AgSb2AlS5 in P3m1 by LDA -> theoretical band gap 0.00 eV
tetragonal Sr2Eu2Pd7Sn9 intermetallic in P-4m2 by PBE+U -> maximum site-projected spin moment 6.730 μB
trigonal cadmium magnesium telluride (CdMgTe2) in P3m1, (0001) plane strained biaxially by +1.6% by PBEsol -> me* 0.11 m0
tetragonal lutetium niobium vanadium oxide (Lu2NbVO8) in I-4 by HSE03 -> theoretical direct band gap 4.060 eV